First-principles data

[HSE06 ΔSCF on r2SCAN+rVV10 geometries] hydroxylated monoclinic HfO2(-111) surface (2.3 terminal OH/nm², 2.3 bridging OH/nm²), surface Hf atom (bonded to 6 O, and to P of the adsorbate; 1.8 Å below the adsorbate-free surface's top heavy atom) beside intact adsorbed PH3, adsorbed at an areal density of 0.76/nm² (remark: its lab check passed, but had no case like this; less sure for a transition metal in a compound): ΔBE(Hf 4f7/2) vs. the substrate peak = 0.09 eV